DFT results

Compound, System, Functional, Remark, ¹⁷O C_Q magnitude (mean of 7 sites) [MHz], Smallest absolute ¹⁷O quadrupole coupling constant C_Q among 7 sites [MHz], ¹⁷O C_Q magnitude (max of 7 sites) [MHz], 1σ spread in the magnitude of C_Q(¹⁷O) across 7 sites [MHz]
amorphous InGaZnO4 generated with a cooling rate of 3 K/ps, O atom (of those within 4 Å) whose 1s level changes most at an O vacancy holding two H (charge 0), DFT (r2SCAN), such values missed their lab check; a learned potential made the glass; some sites include a lasting rearrangement of the glass, 4.63, 2.15, 6.19, 1.62